DFT results

At the rev-vdW-DF2 level, the reaction Ni(iPr-amd)2* → Ni(iPr-amd)* + iPr-amd* on Ni/Si-terminated NiSi(111) precovered with 3.9 Cl per nm² (1.54 nm² cell, iPr-amd: N,N'-diisopropylacetamidinate) (remark: this method missed its lab check on clean surfaces' barriers; the saddle has no imaginary mode on a rigid slab; the layer rearranges into a higher form than its reference, and a lower one may exist; the search may have missed a lower arrangement of the layer; the clean surface was searched harder than the layer; it binds differently on the clean surface; the clean surface's value is doubtful) shows an energy of the transition state less that on the clean surface, both relative to the gas of 0.91 eV.

At the RPBE//rev-vdW-DF2 level, the reaction AlH3(N(CH3)3)* → AlH3* + N(CH3)3* on Rh(111) precovered with 1.9 acac per nm² (1.57 nm² cell, acac: acetylacetonate) (remark: the barrier may be too high, as the path starts above the reactants' lowest state; the clean surface was searched harder than the layer; only an estimate, as no saddle converged; the clean surface's cell may differ in width) shows an energy of the transition state less that on the clean surface, both relative to the gas of 1.67 eV.

According to RPBE//rev-vdW-DF2, the reaction Co(iPr-amd)2* → Co(CH3CH(CH2)NC(CH3)NCH(CH3)CH3)(iPr-amd)* + H* on Co/Si-terminated CoSi(100) precovered with 14.1 Si per nm² (1.56 nm² cell, iPr-amd: N,N'-diisopropylacetamidinate) (remark: the surface itself rearranges; the clean surface was searched harder than the layer; DFT didn't follow the whole path; may be bound too weakly, as this method favours another spin; it binds differently on the clean surface) has an energy of the transition state less that on the clean surface, both relative to the gas of 2.51 eV.

At the rev-vdW-DF2 level, the reaction Ru(Me-amd)2(CO)2* → Ru(Me-amd)(CO)2* + Me-amd* on Ru(0001) precovered with 5.0 O per nm² (1.59 nm² cell, Me-amd: N,N'-dimethylacetamidinate) (remark: this method missed its lab check on clean surfaces' barriers; the clean surface was searched harder than the layer) shows an energy of the transition state less that on the clean surface, both relative to the gas of 1.05 eV.

According to rev-vdW-DF2, the reaction AlH3(N(CH3)3)* → AlH3* + N(CH3)3* on Al/Ni-terminated NiAl(110) precovered with 1.2 iPr-amd per nm² (1.64 nm² cell, iPr-amd: N,N'-diisopropylacetamidinate) (remark: this method missed its lab check on clean surfaces' barriers; only an estimate, as no saddle converged; the clean surface's cell may differ in width; the clean surface's value is doubtful) has an energy of the transition state less that on the clean surface, both relative to the gas of 0.30 eV.

According to rev-vdW-DF2, the surface reaction Ir(CH₂CHCH₂)(CO)₃_ads → Ir(CH₂CHCH)(CO)₃_ads + H_ads on Ir(111) with 3.1 × 10¹⁴ cm⁻² of preadsorbed CH₂CHCH₂ (periodic surface cell of 1.61 square nanometres) (remark: this method missed its lab check on clean surfaces' barriers; the barrier may be far too high, as the path may not begin at the reactant's lowest pose; it binds differently on the clean surface) has an energy of the transition state less that on the clean surface, both relative to the gas of 0.99 eV.

According to RPBE//rev-vdW-DF2, the reaction Mo((CH3)3CN)2Cl2* + O* → Mo(CH3C(CH2)(CH3)N)((CH3)3CN)Cl2* + OH* on Mo(110) precovered with 9.1 O per nm² (periodic surface cell of 1.75 square nanometres) (remark: the clean surface's cell may differ in width) has an energy of the transition state less that on the clean surface, both relative to the gas of 2.62 eV.

According to RPBE//rev-vdW-DF2, the reaction SiCl₄* → SiCl₃* + Cl* on Ru/Si-terminated CsCl-type RuSi(110) with 16.5 Ru per nm² preadsorbed (periodic surface cell of 0.97 square nanometres) (remark: the program warned about an electronic state; the saddle is mainly another motion than the bond's breaking; it binds differently on the clean surface; DFT didn't follow the whole path; the clean surface's value is doubtful; further bonds break past the saddle) has an energy of the transition state less that on the clean surface, both relative to the gas of -0.94 eV.

At the r2SCAN+rVV10//rev-vdW-DF2 level, Co(CH₂CHCH₂)(CO)₃* + H* → Co(CO)₃* + CH₃CHCH₂* on Si-terminated CoSi₂(111) with a H precoverage of 8.1 per nm² (periodic surface cell of 1.49 square nanometres) (remark: the same calculation in rev-vdW-DF2 missed its lab check on clean surfaces' barriers; the layer has a lower arrangement that the search missed; the barrier may be far too high, as the path may not begin at the reactant's lowest pose; the clean surface's value is doubtful; only an estimate, as no saddle converged; it binds differently on the clean surface; the clean surface's cell may differ in width) shows an energy of the transition state less that on the clean surface, both relative to the gas of 0.31 eV.

According to optB88-vdW//rev-vdW-DF2, the reaction RuCp2* → Ru(Cp)* + (Cp)* on Al-terminated RuAl(100) precovered with 16.1 H per nm² (periodic surface cell of 1.61 square nanometres) (remark: the same calculation in rev-vdW-DF2 missed its lab check on clean surfaces' barriers; the saddle is mainly another motion than the bond's breaking; it binds differently on the clean surface; the clean surface's value is doubtful) has an energy of the transition state less that on the clean surface, both relative to the gas of -1.59 eV.